Calculated properties

DFT (PBEsol) gives B3As2N [Cmc21] an electron band mass of 0.36 m₀.

r2SCAN meta-GGA predicts that KCuI2 [I-42d] has an electron band mass of 0.27 m₀.

HSE06 hybrid DFT predicts that Mg2PbSe4 [I-42m] (remark: doubtful) has an electron band mass of 0.65 m₀.

DFT-LDA predicts that RbK2P [Fm-3m] has an electron band mass of 0.12 m₀.

r2SCAN+D3(BJ) predicts that InGaS2Te [Cc] has an electron band mass of 0.25 m₀.

r2SCAN+D3(BJ) gives Sb4O4SeS [Pm] an electron band mass of 0.75 m₀.

rVV10 gives HfZr3S8 [Pm] (remark: doubtful) an electron band mass of 0.56 m₀.

rVV10 gives As2S2Te [R3m] an electron band mass of 0.20 m₀.

r2SCAN meta-GGA gives ordered MgGe2S1.5Se1.5 [Cm] an electron band mass of 0.24 m₀.

r2SCAN meta-GGA predicts that Y2PbSnO6 [R-3] has an electron band mass of 1.13 m₀.

r2SCAN+D3(BJ)-ATM gives K4H2SeSI2 [Pm] an electron band mass of 0.37 m₀.

HLE17 predicts that CdGaSbSe [R3m] has an electron band mass of 0.04 m₀.